DFT results

Compound; Functional; E_f [eV atom⁻¹]
Chevrel-phase SmMo6Se8; r²SCAN; -0.85